crystal & space group & system & method & remark & result \\
\hline
cubic TiAl3 & - & Ni dopant on a Ti site, 25% Ni substitution & DFT (PBEsol) & - & density of states N(E) averaged over approximately EF ± 0.4 eV 0.447 states/eV per atom \\
tetragonal BaSrNiBiO6 & I-4m2, tetragonal & - & vdW-DF2 & - & density of states N(E) averaged over approximately EF ± 0.4 eV 0.347 states/eV per atom \\
orthorhombic W2TiMoS8 & Pmm2, orthorhombic & - & rVV10 & - & density of states N(E) averaged over approximately EF ± 0.4 eV 0.306 states/eV per atom \\
In2B2As3Sb & Cm & - & N12 & - & density of states N(E) averaged over approximately EF ± 0.4 eV 0.170 states/eV per atom \\
tetragonal La2IrPt3Ga4 & P-4m2, tetragonal & - & HSE06 hybrid DFT & - & density of states N(E) averaged over approximately EF ± 0.4 eV 0.462 states/eV per atom \\
CsCl-type CoSi & Pm-3m & Ti substituting for Co, 25% Ti & r2SCAN+rVV10 & - & density of states N(E) averaged over approximately EF ± 0.4 eV 0.523 states/eV per atom; degree of spin polarisation around EF -27.60 %; total spin moment ms of the cell 1.691 Bohr magnetons; maximum local spin moment 0.703 Bohr magnetons \\
SrIn6Ga2 & P4/mmm & Pb substituting for Ga, 1 in 8 & r2SCAN meta-GGA & doubtful & density of states N(E) averaged over approximately EF ± 0.4 eV 0.390 states/eV per atom \\
rhombohedral SrCa3Rh & R-3m, rhombohedral & Cd dopant on a Ca site, 1 in every 21 substituted & r2SCAN+D3(BJ)-ATM & - & density of states N(E) averaged over approximately EF ± 0.4 eV 0.722 states/eV per atom \\
monoclinic CaPd4Au8 & C2/m, monoclinic & neutral Au-site vacancy (14-fold site), 26-atom simulation cell & HSE06 hybrid DFT & - & density of states N(E) averaged over approximately EF ± 0.4 eV 0.249 states/eV per atom \\
orthorhombic IrCo5Al2 & Amm2, orthorhombic & - & r2SCAN+rVV10 & - & density of states N(E) averaged over approximately EF ± 0.4 eV 0.884 states/eV per atom; degree of spin polarisation around EF -69.04 %; maximum local spin moment 1.806 Bohr magnetons \\
tetragonal La2FeIr3P4 & P-4m2, tetragonal & Ru dopant on a Fe site, 1 in every 4 substituted & HSE06 hybrid DFT & - & density of states N(E) averaged over approximately EF ± 0.4 eV 0.297 states/eV per atom \\
trigonal Ga7AlN5As3 & P3m1, trigonal & - & DFT (PBEsol) & - & density of states N(E) averaged over approximately EF ± 0.4 eV 0.096 states/eV per atom \\
tetragonal Ti2AlSn & P4/mmm, tetragonal & Mo dopant on a Ti site, 1 in every 16 substituted & HSEsol & - & density of states N(E) averaged over approximately EF ± 0.4 eV 0.464 states/eV per atom \\
orthorhombic IrB & Pnma, orthorhombic & - & r2SCAN meta-GGA & - & density of states N(E) averaged over approximately EF ± 0.4 eV 0.117 states/eV per atom \\
tetragonal YSc2Zn & P4/mmm, tetragonal & neutral Zn-site vacancy, 32-atom simulation cell & DFT-LDA & - & density of states N(E) averaged over approximately EF ± 0.4 eV 1.414 states/eV per atom \\
rhombohedral MgSc3Fe8 & R3m, rhombohedral & neutral Fe-site vacancy (site 3 of 4), 36-atom simulation cell & r2SCAN meta-GGA & - & density of states N(E) averaged over approximately EF ± 0.4 eV 0.777 states/eV per atom; degree of spin polarisation around EF -37.05 %; total spin moment ms of the cell 42.66 Bohr magnetons; maximum local spin moment 2.352 Bohr magnetons \\